Simulation summary

Task: estimate the r2SCAN+rVV10 with HSE06 band edges result for Ti5Al2C3 (0001) on SiSe2 (010) (remark: this method failed a lab check: a barrier's change between two metals on one substrate).
Answer: electron barrier 1.57 eV and hole barrier 1.08 eV

Q: What does r2SCAN+rVV10 with HSE06 band edges give for Rh (110) on CuAlS2 (110) (remark: this method failed a lab check: a barrier's change between two metals on one substrate)?
A: The electron barrier is 1.74 eV and the hole barrier is 1.40 eV.